RPBE//r2SCAN+rVV10 run on SiO2 (amorphous, F coverage 4.1 nm⁻²), etch step (*O)SiF3 + CH3F(g) → *OCH3 + SiF4(g) (CH3F breaking the last Si-O back bond; once the site has reacted with 1 HF), Si site with initial Si-F bond lengths of 1.56, 1.57 and 1.57 Å and Si-O of 1.61 Å, cleavage of the 1.61 Å bond, 1.45 nm² surface cell (remark: r2SCAN+rVV10 missed its lab check on barriers; one patch of a glass that a learned potential made; one site of one small amorphous model; the surface is metastable, as it has a lower form) finished: activation barrier (from the adsorbed state) = 2.68 eV, transition-state energy (relative to the separated reactants) = 2.88 eV, reverse barrier (from the adsorbed products) = 2.96 eV, overall barrier (largest rise from any state to a later one, desorption included) = 2.88 eV
HSE06-D3(BJ)//r2SCAN+rVV10 run on dimerized Si(100)-(2×1) surface saturated with one H atom per dimer atom, reaction Si-H* + BCl3 → Si-Cl* + BHCl2, slab cell with a surface area of 1.18 nm² (remark: r2SCAN+rVV10 missed its lab check on barriers) finished: activation barrier (from the adsorbed state) = 0.54 eV, transition-state energy (relative to the separated reactants) = 0.19 eV
RPBE//r2SCAN+rVV10 run on Si(001)-(2×1) with all other surface sites capped by H, reaction GeH3* + H* → GeH2* + H2(g) (elimination from an adsorbed fragment; the group's H leaves with the other site's H) at neighbouring atoms of two dimers in one row (Ge-GeH3 and Ge-H), lateral cell area of 2.36 nm² (remark: not checked against measurements) finished: activation barrier = 2.01 eV, reverse barrier (from an intermediate) = 1.30 eV
HSE06-D3(BJ)//r2SCAN+rVV10 with a CCSD(T) cluster correction run on β-Si3N4(0001) with 6.0 × 10¹⁴ NH2/cm² and 6.0 × 10¹⁴ NH/cm², etch step (*N)2(*NH)SiF + H2S(g) → (*N)2SiF(SH)···*NH2 (H2S adding across the Si-N back bond (to *NH)), 1.50 nm² slab model (remark: r2SCAN+rVV10 missed its lab check on barriers) finished: activation barrier (from the adsorbed state) = 1.51 eV, transition-state energy (relative to the separated reactants) = 1.20 eV, reverse barrier (from an intermediate) = 0.78 eV, overall barrier (largest rise from any state to a later one) = 1.51 eV